Calculated properties

Task: estimate the HSE12 result for an ultrathin sheet of HfScTe4 (P2/m) (3 ML).
Answer: workfunction 5.94 eV

Q: What does HSE06 hybrid DFT give for a CFe2(010) slab (Pbcm) (4.9 Å slab)?
A: The workfunction is 4.67 eV.

Q: What does TM give for a CoMoNi(11-20) slab (P3m1) (3.9 Å slab)?
A: The workfunction is 4.33 eV.

Q: What does vdW-DF give for an orthorhombic perovskite NaO3Os(100) slab (10.7 Å slab)?
A: The workfunction is 5.00 eV.

Task: estimate the HSEsol result for the (001) surface of RhPt8Al2 (C2/m) (5.9 Å film).
Answer: workfunction 4.98 eV

Task: estimate the DFT (PBEsol) result for a (10-10) slab of Au5Ta (~13 Å thick ({11-20} of the parent hexagonal lattice), outermost Au replaced by Cu).
Answer: workfunction 4.93 eV

Task: estimate the DFT (PBEsol) result for the (11-20) surface of AlBiS2 (R-3m) (8.7 Å film).
Answer: workfunction 4.79 eV

Task: estimate the HSE06 hybrid DFT result for a GaNi4Ta(100) slab (C2/m) (8.5 Å slab).
Answer: workfunction 4.69 eV

Q: What does r²SCAN+SOC give for an IrSi2Ti2(010) slab (C2/m) (7.7 Å slab)?
A: The workfunction is 4.57 eV.

Q: What does BLYP give for a (10-10) slab of Fe3Sn (≈9 Å thick, Sn → Pb substitution at the outermost Sn sites)?
A: The workfunction is 3.82 eV.

Task: estimate the MVS result for a MoSi2-type AlAu2(100) slab (10.0 Å slab).
Answer: workfunction 4.48 eV

Task: estimate the HSE12s result for an AlMoRu(110) slab (I4mm) (10.4 Å slab).
Answer: workfunction 4.66 eV

Task: estimate the r²SCAN+SOC result for an InMg2SnSr(100) slab (I4mm) (9.3 Å slab) (remark: doubtful: the k-mesh, or the interpolation on it, may be too coarse).
Answer: workfunction 3.51 eV

Task: estimate the DFT-LDA result for an IrY3(100) slab (Pnma) (10.7 Å slab).
Answer: workfunction 2.58 eV

Q: What does DFT-LDA give for a Mg4SbSn(101) slab (P4/mmm) (15.7 Å slab)?
A: The workfunction is 3.12 eV.

Q: What does optB88-vdW give for an Ag3AuIn8(111) slab (Pm-3m) (7.6 Å slab)?
A: The workfunction is 4.23 eV.

Task: estimate the DFT (PBEsol) result for a (100) slab of B2Ta2W (~12 Å thick, indexed on the ordered crystal's axes, outermost Ta replaced by Ti).
Answer: workfunction 4.07 eV

Q: What does HLE17 give for a MoNb3Ru2(110) slab (P4/mmm) (4.5 Å slab)?
A: The workfunction is 4.68 eV.

Q: What does r2SCAN meta-GGA give for a (110) film of CV2 (about 7 Å thick)?
A: The workfunction is 3.08 eV.

Q: What does DFT (PBEsol) give for a Co2PdPt(100) slab (P4/nmm) (8.0 Å slab)?
A: The workfunction is 5.15 eV.

Q: What does HSE06 hybrid DFT give for the (010) surface of Ta2NiGe (P21/m) (7.2 Å film)?
A: The workfunction is 4.29 eV.

Task: estimate the r²SCAN+D3(BJ) result for a sheet of TaMo2S3Se3 (Cm) (2 layers) (remark: doubtful).
Answer: workfunction 5.71 eV

Task: estimate the DFT (PBEsol) result for a HfNb5Ta4(110) slab (P4/mmm) (9.3 Å slab).
Answer: workfunction 4.68 eV

Q: What does DFT (PBEsol) give for a CSi6Sn3(010) slab (Imm2) (5.9 Å slab)?
A: The workfunction is 4.58 eV.

Q: What does DFT (PBEsol) give for an AgAuMn(100) slab (I4mm) (5.0 Å slab)?
A: The workfunction is 4.16 eV.

Q: What does DFT (PBEsol) give for the (110) surface of SrCu3Ge2 (C2/m) (7.8 Å film)?
A: The workfunction is 3.47 eV.

Task: estimate the DFT (PBEsol) result for an AlCo2Ni(100) slab (I-4m2) (3.6 Å slab).
Answer: workfunction 4.65 eV

Q: What does DFT (PBEsol) give for the (100) surface of Pd8As2P (C2/m) (6.7 Å film)?
A: The workfunction is 4.81 eV.

Q: What does HSE06 hybrid DFT give for the (11-20) surface of Ru2RhCoAl4 (R3m) (4.2 Å film)?
A: The workfunction is 4.65 eV.

Task: estimate the DFT (PBEsol) result for an InTe4Y5(001) slab (I4/m) (9.1 Å slab).
Answer: workfunction 3.30 eV

Q: What does HSE06 hybrid DFT give for a (11-20) slab of Ge2MgSrZn2 (~9 Å thick, indexed on the ordered crystal's axes, outermost Zn replaced by Ag) (remark: doubtful: this k-mesh is coarse for a metal)?
A: The workfunction is 3.82 eV.

Q: What does DFT-LDA give for an AuSbSn(001) slab (P213) (13.3 Å slab)?
A: The workfunction is 4.61 eV.